Calculated properties

With DFT (r2SCAN), we obtain for MgPTe3 (R-3) a calculated VBM–CBM gap of 1.37 eV.
With hybrid DFT (HSE06), we obtain for Rb2ZnAlAs2Br (I-4m2) a calculated VBM–CBM gap of 1.34 eV.
With r²SCAN+D4, we obtain for Cd2TeI2 (R-3m) a calculated VBM–CBM gap of 0.59 eV.
With hybrid DFT (HSE06), we obtain for ZnSb2Te (R3m) a calculated VBM–CBM gap of 0.32 eV.
With PBE0, we obtain for Ac2Zr2TaNbO12 (P2) a calculated VBM–CBM gap of 6.00 eV.
With DFT (r2SCAN), we obtain for LiGe (Imma) a calculated VBM–CBM gap of 0.00 eV.
With hybrid DFT (HSE06), we obtain for Tl3AsSe3 (P2_13) a calculated VBM–CBM gap of 1.56 eV. In the lab, Tl3AsSe3 (R3m) shows a band gap of 1.3 eV.
Calculations on Tl3LaS3 (P2_1/m) with hybrid DFT (HSE06) yield a calculated VBM–CBM gap of 1.88 eV.